First-principles data

4H-carborundum, complex formed by a carbon self-interstitial and substitutional phosphorus on the silicon site, 4H polytype, charge -1, C1 but nearly Cs symmetry, local vibrational mode: the 2nd highest of 3, shared by the defect's C and P by r2SCAN meta-GGA => share of the mode's kinetic energy (on the defect's C) 0.41, share of the mode's kinetic energy (on a C 1.45 Å from the defect's C) 0.37, share of the mode's kinetic energy (on the defect's P) 0.10, angle of the motion from the c axis (for the defect's C) 49 degrees
diamond cubic Si (space group Fd-3m), S on Si's site next to interstitial O, charge 0, Cs symmetry, local vibrational mode: the 2nd highest of 2, mostly of atoms other than the defect's O and S by r2SCAN meta-GGA => share of the mode's kinetic energy (on a Si 1.70 Å from the defect's O) 0.40, share of the mode's kinetic energy (on a Si 1.65 Å from the defect's O) 0.36, share of the mode's kinetic energy (on the defect's O) 0.02